gas-phase dissociative ionization e⁻ + MoO2(OiPr) → MoO2⁺ + OiPr + 2 e⁻ | r2SCAN-D4//ωB97X-D3(BJ) (remark: not checked against measurements) | thermochemical threshold at 0 K 13.14 eV
gas-phase ion-pair formation e⁻ + Si(nPr)(OMe) → Si(OMe)⁺ + nPr⁻ + e⁻ | ωB97M-V//ωB97X-D3(BJ) (remark: not checked against measurements) | thermochemical threshold at 0 K 9.13 eV
gas-phase dissociative ionization e⁻ + Zn(CH2SiMe3)Cl → ZnCl + CH2SiMe3⁺ (rearranged) + 2 e⁻ | ωB97M-V//ωB97X-D3(BJ) (remark: not checked against measurements) | thermochemical threshold at 0 K 9.60 eV
dissociative ionization of gaseous HBr by electron impact to give Br + H⁺ + 2 e⁻ | ωB97M-V//ωB97X-D3(BJ) (remark: not checked against measurements) | thermochemical threshold at 0 K 17.07 eV
the gas-phase dissociative ionization e⁻ + CoCp(CO)(PH3) → Co(CO)(PH3) + Cp⁺ + 2 e⁻ | r2SCAN-D4//ωB97X-D3(BJ) (remark: not checked against measurements) | thermochemical threshold at 0 K 11.83 eV
SbF⁻ + Br dissociation channel of electron attachment to an isolated SbFBr molecule | ωB97M-V//ωB97X-D3(BJ) (remark: not checked against measurements) | thermochemical threshold at 0 K 1.41 eV
gas-phase ion-pair formation e⁻ + FeCpCl → FeCl⁺ + Cp⁻ + e⁻ | ωB97M-V//ωB97X-D3(BJ) (remark: not checked against measurements) | thermochemical threshold at 0 K 9.95 eV
dissociative electron ionisation of an isolated RuO2F2 molecule into RuOF2⁺, atomic oxygen and 2 outgoing electrons | ωB97M-V//ωB97X-D3(BJ) (remark: not checked against measurements; unsure, as CCSD(T) disagrees; a ground state's spin is unsure) | thermochemical threshold at 0 K 14.08 eV
dissociative ionization of gaseous Zn(CF3)2 by electron impact to give Zn(CF3) + CF3⁺ + 2 e⁻ | B2GP-PLYP-D3(BJ)//ωB97X-D3(BJ) (remark: not checked against measurements) | thermochemical threshold at 0 K 12.03 eV
process SiF2(SH)(g) + e⁻ → SiF(SH)(g) + F⁺(g) + 2e⁻ | ωB97M-V//ωB97X-D3(BJ) (remark: not checked against measurements) | thermochemical threshold at 0 K 21.89 eV
gas-phase dissociative electron attachment e⁻ + Zn(OH)(acac) → Zn(acac) + OH⁻, acac: acetylacetonato | r2SCAN-D4//ωB97X-D3(BJ) (remark: not checked against measurements) | thermochemical threshold at 0 K 2.46 eV
SiI⁻ + F dissociation channel of electron attachment to an isolated SiFI molecule | ωB97M-V//ωB97X-D3(BJ) (remark: not checked against measurements) | thermochemical threshold at 0 K 4.80 eV
electron-attachment-induced cleavage of vapor-phase RuBr3 into neutral RuBr2 and the atomic bromine anion | PBE0-D3(BJ)//ωB97X-D3(BJ) (remark: not checked against measurements) | thermochemical threshold at 0 K -1.22 eV
the gas-phase dissociative ionization e⁻ + YCl3(PH3) → YCl3⁺ + PH3 + 2 e⁻ | PBE0-D3(BJ)//ωB97X-D3(BJ) (remark: not checked against measurements) | thermochemical threshold at 0 K 11.27 eV
gas-phase dissociative electron attachment e⁻ + RhMe3 → RhMe2⁻ + CH3 | ωB97M-V//ωB97X-D3(BJ) (remark: not checked against measurements) | thermochemical threshold at 0 K 1.55 eV
gas-phase dissociative ionization e⁻ + Sn(CH2Ph)Cl3 → SnCl3⁺ + CH2Ph + 2 e⁻ | r2SCAN-D4//ωB97X-D3(BJ) (remark: not checked against measurements) | thermochemical threshold at 0 K 10.87 eV
formation of the TaH2F⁺/F⁻ ion pair in electron collisions with free TaH2F2 molecules | B2GP-PLYP-D3(BJ)//ωB97X-D3(BJ) (remark: not checked against measurements) | thermochemical threshold at 0 K 11.20 eV
the gas-phase ion-pair formation e⁻ + AsH2(NHMe) → AsH(NHMe)⁺ + H⁻ + e⁻ | ωB97M-V//ωB97X-D3(BJ) (remark: not checked against measurements) | thermochemical threshold at 0 K 9.12 eV
electron-attachment-induced cleavage of vapor-phase MnH(CO) into neutral Mn(CO) and the atomic hydrogen anion | r2SCAN-D4//ωB97X-D3(BJ) (remark: not checked against measurements; a ligand is only loosely held, with no true bond) | thermochemical threshold at 0 K 2.47 eV
RuF⁻ + H dissociation channel of electron attachment to an isolated RuHF molecule | B2GP-PLYP-D3(BJ)//ωB97X-D3(BJ) (remark: not checked against measurements; a ground state's spin is unsure) | thermochemical threshold at 0 K 1.31 eV
gas-phase dissociative ionization e⁻ + SeCl(NEtMe) → Se(NEtMe)⁺ + Cl + 2 e⁻ | PBE0-D3(BJ)//ωB97X-D3(BJ) (remark: not checked against measurements) | thermochemical threshold at 0 K 10.22 eV
Ir(PF3)2⁺ + PF3⁻ channel in the electron-impact ion-pair dissociation of gas-phase Ir(PF3)3 | PBE0-D3(BJ)//ωB97X-D3(BJ) (remark: not checked against measurements) | thermochemical threshold at 0 K 9.75 eV
formation of the LaI(OH)⁺/I⁻ ion pair in electron collisions with free LaI2(OH) molecules | PBE0-D3(BJ)//ωB97X-D3(BJ) (remark: not checked against measurements) | thermochemical threshold at 0 K 6.40 eV
gas-phase dissociative electron attachment e⁻ + Ru(allyl)Br(CO) → Ru(allyl)(CO) + Br⁻ | r2SCAN-D4//ωB97X-D3(BJ) (remark: not checked against measurements) | thermochemical threshold at 0 K 0.34 eV
gas-phase DEA channel MoF(OH) + e⁻ → MoF⁻ + OH | PBE0-D3(BJ)//ωB97X-D3(BJ) (remark: not checked against measurements; a ground state's spin is unsure) | thermochemical threshold at 0 K 3.42 eV
gas-phase ion-pair formation e⁻ + Mg(OEt) → Mg⁺ + OEt⁻ + e⁻ | B2GP-PLYP-D3(BJ)//ωB97X-D3(BJ) (remark: not checked against measurements) | thermochemical threshold at 0 K 8.48 eV
gas-phase dissociative ionization e⁻ + V(NMe2) → V + NMe2⁺ + 2 e⁻ | CCSD(T)//ωB97X-D3(BJ) (remark: not checked against measurements; a ground state's spin is unsure; the ion is taken intact, though it has a lower isomer) | thermochemical threshold at 0 K 11.93 eV
gas-phase dissociative ionization e⁻ + GeMe3Cl → GeMe2Cl + CH3⁺ + 2 e⁻ | r2SCAN-D4//ωB97X-D3(BJ) (remark: not checked against measurements) | thermochemical threshold at 0 K 13.28 eV
gas-phase ion-pair formation e⁻ + AlH3(thf) → AlH2(thf)⁺ + H⁻ + e⁻, thf: tetrahydrofuran | r2SCAN-D4//ωB97X-D3(BJ) (remark: not checked against measurements) | thermochemical threshold at 0 K 8.00 eV
Ta(O)H⁻ + H dissociation channel of electron attachment to an isolated Ta(O)H2 molecule | B2GP-PLYP-D3(BJ)//ωB97X-D3(BJ) (remark: not checked against measurements; spin-contaminated) | thermochemical threshold at 0 K 2.03 eV
the gas-phase dissociative ionization e⁻ + Ru(dmbd)(CO)2 → Ru(dmbd)(CO) + CO⁺ + 2 e⁻, dmbd: 2,3-dimethylbutadiene | B2GP-PLYP-D3(BJ)//ωB97X-D3(BJ) (remark: not checked against measurements) | thermochemical threshold at 0 K 16.07 eV
the gas-phase dissociative electron attachment e⁻ + SiH2MeCl → SiH2Me + Cl⁻ | ωB97M-V//ωB97X-D3(BJ) (remark: not checked against measurements) | thermochemical threshold at 0 K 1.29 eV